We ran DFT-r2SCAN on La5CoGa (space group C2/c) and found that its ⟨V_Bader⟩(La) is 29.8 Å^3, its ⟨V_Bader⟩(Co) is 25.4 Å^3 and its ⟨V_Bader⟩(Ga) is 35.1 Å^3.
When fluorite-type YbH2 is calculated with DFT-r2SCAN, the ⟨V_Bader⟩(Yb) is 16.1 Å^3 and the ⟨V_Bader⟩(H) is 9.7 Å^3.
We ran DFT-r2SCAN on orthorhombic Sr2AgGe3 (space group Fmmm) and found that its ⟨V_Bader⟩(Sr) is 20.2 Å^3, its ⟨V_Bader⟩(Ag) is 26.7 Å^3 and its ⟨V_Bader⟩(Ge) is 28.1 Å^3.
When C18H24CuN2O16S2 (space group P-1) is calculated with r2SCAN+rVV10, the ⟨V_Bader⟩(N) is 14.3 Å^3, the ⟨V_Bader⟩(H) is 3.9 Å^3, the ⟨V_Bader⟩(Cu) is 9.5 Å^3, the ⟨V_Bader⟩(C) is 9.0 Å^3, the ⟨V_Bader⟩(O) is 16.6 Å^3 and the ⟨V_Bader⟩(S) is 5.5 Å^3.